* Ba2LaRu0.5Bi0.5O6 (P-1), random alloy: r²SCAN net spin moment 0.00 μB/atom, volume above Vegard's law 0.0 %
* Sn0.875Mn0.125S (Pnma), substitutionally disordered alloy: r2SCAN+rVV10 (remark: The cell didn't keep the structure that is given, since its atoms moved up to 1.0 Å from their sites and its layers have bonded to each other (one Mn-S contact between them has closed from 3.42 to 2.52 Å), so its values are those of a distorted form) net spin moment 0.00 μB/atom, volume above Vegard's law 2.1 %